At the r2SCAN level, Dy2Fe17C3 (space group R-3m) shows a bulk elastic modulus of 154 GPa.
According to r2SCAN, SrBe2(PO4)2 (space group P21/c) has a bulk elastic modulus of 85 GPa.
According to r2SCAN, Sc5Mg2Hf (space group I4/mmm, no. 139) has a bulk elastic modulus of 57 GPa.
According to r2SCAN+U+rVV10, VMoO5 (space group P4/n, no. 85) has a bulk elastic modulus of 38 GPa.
According to r2SCAN, SrPtGe2 (space group Cmcm, no. 63) has a bulk elastic modulus of 83 GPa.
At the r2SCAN level, HfZrInC (space group P-6m2, no. 187) shows a bulk elastic modulus of 133 GPa.
At the r2SCAN level, TaNb2AlB8 (space group P6/mmm) shows a bulk elastic modulus of 259 GPa.
According to r2SCAN, PdPtCu (space group I4mm, no. 107) has a bulk elastic modulus of 205 GPa.